DFT results

According to HSE06, LiNiN in Pmc21 has a sizes of the largest moments within atomic spheres (Ni) of 1.22 μB.

At the r²SCAN+U shifted to the HSE06 gap level, SrWF6 in P-1 shows a refractive index at 589 nm (at 42° from a) of 1.53, a refractive index at 589 nm (at 35° from c) of 1.57 and a refractive index at 589 nm (at 48° from a) of 1.58.

At the r²SCAN+rVV10 level, PbYbBr4 in P2/m shows an electrons per atom (filled shells, Yb 4f) of 13.9, a band centre from the valence band top (filled shells, Yb 4f) of -0.08 eV, an electrons per atom (filled shells, Br 4p) of 5.3 and a band centre from the valence band top (filled shells, Br 4p) of -5.07 eV.

At the HSE06 level, Nb2Te4O13 in P-1 shows a calculated band gap of 3.9 eV.

At the r2SCAN level, tetragonal BaInGa<sub>3</sub> in I4mm shows a colour CIELAB (L*) of 81, a colour CIELAB (a*) of 1, a colour CIELAB (b*) of -3 and a colour CIELAB (C*) of 3.

According to r²SCAN+rVV10, monoclinic Rb<sub>2</sub>BeI<sub>4</sub> in P2<sub>1</sub>/m has a mean Bader basin volume (Rb) of 30.0 Å³, a mean Bader basin volume (Be) of 2.7 Å³ and a mean Bader basin volume (I) of 53.9 Å³.

At the r²SCAN+rVV10 level, Cs2TcCl5F in I4mm shows a distance to the next valence band of its spin of 0.02 eV.

According to r2SCAN, triclinic Ba<sub>4</sub>Bi<sub>2</sub>O<sub>9</sub> in P-1 has an electron mass (at 6° from a) of 0.68 m_e, an electron mass (at 4° from b) of 0.95 m_e and an electron mass (at 4° from the normal to the ab plane) of 1.3 m_e.